Calculated properties

Ba₂O₈TeW [I-4] by DFT (PBEsol) → formation energy -2.24 eV/atom